Computed values

* amorphous mixed oxide of indium, gallium and zinc in the atomic proportions 1:2:1, O atom (bonded to 1 In and 3 Zn at 1.88 to 2.15 Å), sample 2, generated by quenching, no defect introduced: r2SCAN with semicore states (remark: such values missed their lab check; a learned potential made the glass; the sign means little, as η is near 1) quadrupole coupling C_Q of ¹⁷O -1.75 MHz
* low-density amorphous InGaZnO₄ (5.53 g/cm³), O atom (bonded to 1 In, 1 Ga and 2 Zn at 1.84 to 2.18 Å), sample 6, generated by quenching, no defect introduced: LAK on r2SCAN geometries (remark: such values missed their lab check; a learned potential made the glass) quadrupole coupling C_Q of ¹⁷O -3.02 MHz
* non-crystalline In-Zn oxide of metal composition In:Zn = 1:5, O atom (bonded to 1 In and 2 Zn at 1.93 to 2.08 Å), sample 1, generated by quenching, no defect introduced: HSE06 on r2SCAN geometries (remark: such values missed their lab check; a learned potential made the glass; the sign means little, as η is near 1) quadrupole coupling C_Q of ¹⁷O -4.98 MHz
* non-crystalline Ga-Zn oxide of metal composition Ga:Zn = 5:1, O atom (bonded to 2 Ga and 1 Zn; 3.02 Å from the defect) at interstitial H (charge -1; as a hydroxyl; nearest metals Ga at 2.6 Å, Zn at 2.7 Å, Ga at 3.1 Å, Ga at 3.2 Å and Ga at 3.3 Å): LAK on r2SCAN geometries (remark: such values missed their lab check; a learned potential made the glass; metals trap two of the electrons, and in HSE06 such forms are almost never as stable as charge +1; includes a lasting rearrangement of the glass) quadrupole coupling C_Q of ¹⁷O 4.23 MHz
* amorphous In-Zn oxide (In:Zn = 1:3), O atom (bonded to 1 In and 3 Zn; to 1 In and 4 Zn without the defect; 2.85 Å from the defect) at an O vacancy holding one H (charge -1; as H on metal; the missing O was bonded to 1 In and 3 Zn; nearest metals Zn at 1.9 Å, Zn at 2.0 Å, Zn at 2.1 Å, In at 2.1 Å and Zn at 3.0 Å): LAK on r2SCAN geometries (remark: such values missed their lab check; a learned potential made the glass; it may ionize in a larger cell; metals trap two of the electrons, and in HSE06 such forms are almost never as stable as charge +1) quadrupole coupling C_Q of ¹⁷O 2.61 MHz
* amorphous mixed oxide of indium, gallium and zinc in the atomic proportions 2:1:1, O atom (bonded to 2 In, 1 Ga and 1 Zn; 3.05 Å from the defect) at interstitial H (charge +1; as a hydroxyl; nearest metals Zn at 2.2 Å, Ga at 2.4 Å, Zn at 2.4 Å, In at 2.6 Å and In at 2.8 Å): LAK on r2SCAN geometries (remark: such values missed their lab check; a learned potential made the glass) quadrupole coupling C_Q of ¹⁷O -2.60 MHz
* amorphous mixed oxide of indium, gallium and zinc in the atomic proportions 1:4:1, O atom (bonded to 3 Ga; 3.59 Å from the defect) at interstitial H (charge -1; as H on metal; nearest metals Ga at 1.6 Å, Ga at 2.2 Å, Ga at 3.2 Å, Ga at 3.3 Å and In at 3.4 Å): HSE06 on r2SCAN geometries (remark: such values missed their lab check; a learned potential made the glass; usually not the lowest form at this charge; includes a lasting rearrangement of the glass) quadrupole coupling C_Q of ¹⁷O 4.51 MHz
* amorphous In-Ga oxide (In:Ga = 3:1), O atom (bonded to 3 In; 2.71 Å from the defect) at an O vacancy holding two H (charge 0; as two H on metals; the missing O was bonded to 1 In and 2 Ga; nearest metals Ga at 1.9 Å, Ga at 2.0 Å, In at 2.3 Å, In at 3.2 Å and Ga at 3.2 Å): HSE06 on r2SCAN geometries (remark: such values missed their lab check; a learned potential made the glass) quadrupole coupling C_Q of ¹⁷O 6.07 MHz
* amorphous In-Ga-Zn oxide (In:Ga:Zn = 3:1:1), O atom (bonded to 2 In and 1 Ga; 2.29 Å from the defect) at an O vacancy holding two H (charge +2; as one H on metal and a hydroxyl; the missing O was bonded to 2 In and 2 Zn; nearest metals In at 2.0 Å, Zn at 2.2 Å, In at 2.4 Å, Zn at 2.7 Å and Zn at 3.1 Å): HSE06 on r2SCAN geometries (remark: such values missed their lab check; a learned potential made the glass; the sign means little, as η is near 1) quadrupole coupling C_Q of ¹⁷O -2.22 MHz
* non-crystalline In-Ga oxide of metal composition In:Ga = 1:2, O atom (bonded to 3 Ga; 3.00 Å from the defect) at an O vacancy holding one H (charge +1; as H on metal; the missing O was bonded to 1 In and 2 Ga; nearest metals Ga at 1.9 Å, Ga at 2.0 Å, In at 2.3 Å, In at 3.3 Å and Ga at 3.5 Å): LAK on r2SCAN geometries (remark: such values missed their lab check; a learned potential made the glass) quadrupole coupling C_Q of ¹⁷O 6.22 MHz
* amorphous mixed oxide of indium, gallium and zinc in the atomic proportions 4:2:3, O atom (bonded to 1 In, 1 Ga and 2 Zn; to 1 In, 1 Ga and 1 Zn without the defect; 1.45 Å from the defect) at interstitial H (charge -1; as a hydroxyl; nearest metals Ga at 2.2 Å, Zn at 2.2 Å, Ga at 2.5 Å, Zn at 2.6 Å and In at 3.1 Å): LAK on r2SCAN geometries (remark: such values missed their lab check; a learned potential made the glass; metals trap two of the electrons, and in HSE06 such forms are almost never as stable as charge +1; includes a lasting rearrangement of the glass) quadrupole coupling C_Q of ¹⁷O -2.39 MHz
* non-crystalline Ga-Zn oxide of metal composition Ga:Zn = 1:5, O atom (bonded to 4 Zn at 1.91 to 2.00 Å), sample 1, generated by quenching, no defect introduced: r2SCAN (remark: such values missed their lab check; a learned potential made the glass) quadrupole coupling C_Q of ¹⁷O 1.40 MHz, field-gradient asymmetry η 0.21